Simulation summary

When SnGaIr₄U₄ in P4/m is calculated with HISS, the calculated band gap is 0.0 eV. We ran HSE06 on an Au-for-Mg substitution in Bi₂MgBa₂ in C2/c (1-in-6 replacement) (remark: doubtful: it includes the strain energy of another functional's geometry) and found that its substitution energy is 1.0 eV. We ran r2SCAN on Pd₂Zr in I4/mmm and found that its lattice constant a is 3.445 Å and its lattice constant c is 8.683 Å. Measurements on Pd2Zr (I4/mmm) find a = 3.41 Å (MoSi2 type). When AlB2-type YB₂ (101̄1) (d_slab = 6.8 Å) is calculated with SG4 (remark: doubtful: it includes the strain energy of another functional's geometry), the surface energy is 2.1 J/m2. We ran HSE06 on Cd substituting for Ga in HfZn3Ga3 in R-3m (1 in 12) and found that its density of states within about 0.4 eV of the Fermi level is 0.261 states/eV per atom. When a neutral La-on-Mg antisite in MgLa2YO in P4/mmm (40-atom cell, from the pure elements) is calculated with r2SCAN+SOC, the defect formation energy is 0.8 eV. When the (110) surface of Ag2PbBr4 in C2/m (8.5 Å film) is calculated with r2SCAN, the electron affinity is 3.3 eV. We ran Stillinger-Weber (force field) on ZnCd₄STeSe₃ in C2 and found that its transverse speed of sound in a polycrystal is 2.350 km/s and its elastic Debye temperature is 258.7 K. When a Si-for-Ga substitution in Al₃GaN₃P in Pm (1-in-4 replacement) is calculated with r2SCAN, the lattice constant a is 5.342 Å, the lattice constant b is 3.312 Å, the lattice constant c is 5.707 Å, the mean distance from the doped site to its 4 nearest neighbours is 1.884 Å and the change in volume per atom is -0.454 %. When RuCo₃Eu₂Si₄ in C222 is calculated with r2SCAN, the volume is 16 Å³/atom. We ran r2SCAN on LaPtSi2 in Cmcm and found that its volume is 20 Å³/atom. When a neutral K self-interstitial in CuK₂Br₃ in Pnma (48-atom cell, μ_i = μ_i(pure element)) is calculated with r2SCAN (remark: doubtful), the defect formation energy is 1.2 eV. We ran r2SCAN on the (10-10) surface of SrIrZn2 in P63/mmc (3.7 Å film) (remark: doubtful) and found that its density of states within about 0.2 eV of the Fermi level is 0.298 states/eV per atom. We ran PBEsol+DMFT on FeTa₄P in P4/mcc and found that its largest lasting moment of a d shell in the paramagnet is 0.191 μB and its largest instantaneous moment of a d shell is 1.732 μB. We ran r2SCAN on CuNi₈Co₄ (100) in C2/m (d_slab = 11.6 Å) and found that its surface energy is 2.7 J/m2. We ran BLYP on PtPd₃Ge₂ (001) in C2/c (d_slab = 5.7 Å) and found that its density of states within about 0.2 eV of the Fermi level is 0.502 states/eV per atom. When Sn₆Au₃Ni₂Co in C2/m is calculated with v2-sregTM, the density of states within about 0.4 eV of the Fermi level is 0.478 states/eV per atom. We ran HSE06 on NiCo₆Ti₅ (001) in Immm (d_slab = 5.9 Å) and found that its calculated band gap is 0.0 eV. When a neutral O vacancy (site 5 of 6) in Al₄GeSiO₁₀ in Amm2 (48 atoms/cell) is calculated with HSE06, the mean outward shift of the defect site's first shell of neighbours is -0.118 Å and the largest shift of a host atom is 0.463 Å. We ran SevenNet-l3i5 (machine-learned potential) on a neutral Si vacancy (4-fold site) in GaNi₄La₂Si₃ in P4̄m2 (30-atom cell, μ_i = μ_i(pure element)) and found that its defect formation energy is 2.2 eV. When YLaMg in I4mm is calculated with HSE06, the density of states within about 0.4 eV of the Fermi level is 0.993 states/eV per atom. When a Cd-for-In substitution in InAg₂Se₂S in Cc (1-in-6 replacement) is calculated with N12 (remark: doubtful: it includes the strain energy of another functional's geometry), the substitution energy is 0.9 eV. We ran PET-MAD-S 1.6 (machine-learned potential) on Rb2NaLiCu2As2 in Pm and found that its energy of formation is -0.5 eV/atom. When a neutral O vacancy (site 7 of 8) in ZnMg₇O₈ in Cm (32-atom cell, μ_i = μ_i(pure element)) is calculated with HSE06, the defect formation energy is 6.3 eV. When VFr₂OF₅ (100) in I4mm (d_slab = 12.7 Å) is calculated with PBEsol (remark: doubtful: the cell isn't fully relaxed), the calculated smallest direct gap is 2.761 eV. When Pd₂Mo (101̄1) in R3̄m (d_slab = 11.9 Å) is calculated with OFR2 (remark: doubtful: it includes the strain energy of another functional's geometry), the surface energy is 1.9 J/m2. We ran MS1 on a neutral K-on-In antisite in K2NaInAs2 in C2/c (24-atom cell, from the pure elements) (remark: doubtful: it includes the strain energy of another functional's geometry) and found that its defect formation energy is 2.4 eV. We ran HSE06 on Sn₂PdLa in Cmcm (remark: doubtful: it includes the strain energy of another functional's geometry) and found that its energy of formation is -0.9 eV/atom. When CoCeC₂ (010) in Cc (d_slab = 10.4 Å) is calculated with r2SCAN+rVV10, the density of states within about 0.2 eV of the Fermi level is 1.291 states/eV per atom. When a Sb-for-Mo substitution (site 1 of 2) in Mo₂WTaSe₈ in Cm (1-in-4 replacement) is calculated with rVV10, the substitution energy is 4.0 eV. When ZnCdGeO₄ in I2₁2₁2₁ is calculated with HSE06, the calculated widest gap near the Fermi level is 3.301 eV and the calculated gap between filled and empty levels is 3.301 eV. When the (010) surface of Pb5S2SeTe2 in C2/m (8.7 Å film) is calculated with PBEsol, the ionization energy is 4.7 eV.